Calculated properties

Zr3Pt2LiZn3 [P-62m], in the unit cell of Zr3Pt2PdZn3
functional: r2SCAN meta-GGA
mean nearest-neighbour (NN) spacing: 2.648 Å
⟨d⟩ from the Li site to its 9 NNs: 2.670 Å

ordered Ba0.5Sr0.5Te [R3m], in the unit cell of BaCaTe2
functional: r2SCAN meta-GGA
mean nearest-neighbour (NN) spacing: 3.321 Å
⟨d⟩ from the Sr site to its 6 NNs: 3.293 Å

AuInAg2 [P4mm], on the lattice of AuInSn2
functional: r2SCAN meta-GGA
mean nearest-neighbour (NN) spacing: 2.929 Å
mean first-shell distance at the Ag site: 3.230 Å

CuAgZnGeS4 [I-4], in the unit cell of CuAgZnSnS4
functional: r2SCAN meta-GGA
mean nearest-neighbour (NN) spacing: 2.347 Å
⟨d⟩ from the Ge site to its 4 NNs: 2.288 Å

Sc3Ni2Zn [P4/mmm], in the unit cell of Sc3Pd2Zn
functional: r2SCAN meta-GGA
mean nearest-neighbour (NN) spacing: 2.833 Å
⟨d⟩ from the Ni site to its 14 NNs: 3.022 Å

SrSnSeO6 [P312], on the lattice of CaSnSeO6
functional: r2SCAN meta-GGA
mean nearest-neighbour (NN) spacing: 1.892 Å
⟨d⟩ from the Sr site to its 6 NNs: 2.427 Å

orthorhombic PtSi [Pnma], +3% equibiaxial strain in (100), other strain components zero
functional: DFT (PBEsol)
mean nearest-neighbour (NN) spacing: 2.429 Å
min. Pt–1NN distance: 2.429 Å
maximum distance from Pt to its first-shell neighbors: 3.009 Å

Mg2CdBN3 [P63/mmc], in the unit cell of Mg2ZnBN3
functional: r2SCAN meta-GGA
mean nearest-neighbour (NN) spacing: 1.738 Å
⟨d⟩ from the Cd site to its 3 NNs: 1.988 Å

PdTe5 [P2/m], strained +5.4% in shear between [100] and [010]
functional: r2SCAN meta-GGA
mean nearest-neighbour (NN) spacing: 2.779 Å
min. Te–1NN distance: 2.712 Å
maximum distance from Te to its first-shell neighbors: 3.544 Å

GeSn [Pmma], on the lattice of SiSn
functional: r2SCAN meta-GGA
mean nearest-neighbour (NN) spacing: 2.537 Å
⟨d⟩ from the Ge site to its 4 NNs: 2.537 Å

ordered AuBr0.5I0.5 [P-421m], +1% strain along [110], no Poisson relaxation
functional: r²SCAN+D3(BJ)
mean nearest-neighbour (NN) spacing: 2.518 Å
min. I–1NN distance: 2.610 Å
maximum distance from I to its first-shell neighbors: 2.610 Å

Na2MgZrS4 [P2/m], in the unit cell of Na2MgZrSe4
functional: r2SCAN meta-GGA
mean nearest-neighbour (NN) spacing: 2.725 Å
⟨d⟩ from the S site to its 6 NNs: 2.860 Å

ordered Sc2Se1.5S0.5Te [C2], +2% equibiaxial strain in (010), other strain components zero
functional: r2SCAN meta-GGA
mean nearest-neighbour (NN) spacing: 2.707 Å
min. Te–1NN distance: 2.925 Å
maximum distance from Te to its first-shell neighbors: 2.961 Å

Sr3CaLi2 [P4/mmm], on the lattice of Sr3CaZn2
functional: r2SCAN meta-GGA
mean nearest-neighbour (NN) spacing: 3.534 Å
⟨d⟩ from the Li site to its 8 NNs: 3.466 Å

Pt3Au6ZnHg2 [Cmm2], +2% equibiaxial strain in (100), other strain components zero
functional: r2SCAN meta-GGA
mean nearest-neighbour (NN) spacing: 2.788 Å
min. Hg–1NN distance: 2.866 Å
maximum distance from Hg to its first-shell neighbors: 3.112 Å

Al2Te5 [I4/m], in the unit cell of In2Te5
functional: r2SCAN meta-GGA
mean nearest-neighbour (NN) spacing: 2.744 Å
⟨d⟩ from the Al site to its 4 NNs: 2.693 Å

Ca3Al2As4 [C2/c], +2.4% equibiaxial strain in (010), other strain components zero
functional: HSE06 hybrid DFT
mean nearest-neighbour (NN) spacing: 2.642 Å
min. Ca–1NN distance: 2.940 Å
maximum distance from Ca to its first-shell neighbors: 3.849 Å

Sr2Au2ZnSi5 [Amm2], +1% strain along [100], no Poisson relaxation
functional: r2SCAN meta-GGA
mean nearest-neighbour (NN) spacing: 2.682 Å
min. Zn–1NN distance: 2.604 Å
maximum distance from Zn to its first-shell neighbors: 2.626 Å

In2AlPSb2 [I-4m2], in the unit cell of In2AlAsSb2
functional: r2SCAN meta-GGA
mean nearest-neighbour (NN) spacing: 2.669 Å
⟨d⟩ from the P site to its 4 NNs: 2.638 Å

RbNaGa2Si2 [P4mm], on the lattice of RbNaAl2Si2
functional: r2SCAN meta-GGA
mean nearest-neighbour (NN) spacing: 2.796 Å
⟨d⟩ from the Ga site to its 4 NNs: 2.582 Å

Mn2SnS4 [Cmmm], strained +2.25% in shear between [010] and [100]
functional: HSE06 hybrid DFT
mean nearest-neighbour (NN) spacing: 2.564 Å
min. Sn–1NN distance: 2.537 Å
maximum distance from Sn to its first-shell neighbors: 2.556 Å

3C-SiC, strained +2.25% in shear between [110] and [001]
functional: r2SCAN meta-GGA
mean nearest-neighbour (NN) spacing: 1.874 Å
min. C–1NN distance: 1.874 Å
maximum distance from C to its first-shell neighbors: 1.900 Å

Ta3Zr2CN4 [P3m1], on the lattice of Ta3Nb2CN4
functional: r2SCAN meta-GGA
mean nearest-neighbour (NN) spacing: 2.203 Å
⟨d⟩ from the Zr site to its 6 NNs: 2.292 Å

Rb2NaTa3O9 [P-3m1], in the unit cell of K2NaTa3O9
functional: r2SCAN meta-GGA
mean nearest-neighbour (NN) spacing: 2.149 Å
⟨d⟩ from the Rb site to its 12 NNs: 2.819 Å

Al4NP2As [P-4m2], in the unit cell of Ga4NP2As
functional: r2SCAN meta-GGA
mean nearest-neighbour (NN) spacing: 2.246 Å
⟨d⟩ from the Al site to its 4 NNs: 2.291 Å

RbAu [P-6m2], in the unit cell of CsAu
functional: HSE06 hybrid DFT
mean nearest-neighbour (NN) spacing: 3.711 Å
⟨d⟩ from the Rb site to its 6 NNs: 3.711 Å

ordered Sc0.5Al0.5N [R3m], -3% equibiaxial strain in (11-20), other strain components zero
functional: r2SCAN meta-GGA
mean nearest-neighbour (NN) spacing: 1.903 Å
min. Sc–1NN distance: 2.000 Å
maximum distance from Sc to its first-shell neighbors: 2.087 Å

LiScAuGa [F-43m], in the unit cell of LiScAuAl
functional: r2SCAN meta-GGA
mean nearest-neighbour (NN) spacing: 2.772 Å
⟨d⟩ from the Ga site to its 8 NNs: 2.772 Å

HfZrMoCu [F-43m], on the lattice of HfZrMoIr
functional: r2SCAN meta-GGA
mean nearest-neighbour (NN) spacing: 2.842 Å
⟨d⟩ from the Cu site to its 8 NNs: 2.842 Å

TaTiNbAu [P4mm], in the unit cell of HfTiNbAu
functional: r2SCAN meta-GGA
mean nearest-neighbour (NN) spacing: 2.841 Å
⟨d⟩ from the Ta site to its 14 NNs: 3.070 Å

ordered Hg0.25Cd0.75S0.75Te0.25 [R3m], in the unit cell of HgZn3S3Te
functional: r2SCAN meta-GGA
mean nearest-neighbour (NN) spacing: 2.435 Å
⟨d⟩ from the Cd site to its 4 NNs: 2.434 Å

ordered YFe2Si1.5Ge0.5 [Amm2], +2.4% equibiaxial strain in (001), other strain components zero
functional: r2SCAN meta-GGA
mean nearest-neighbour (NN) spacing: 2.441 Å
min. Si–1NN distance: 2.263 Å
maximum distance from Si to its first-shell neighbors: 2.274 Å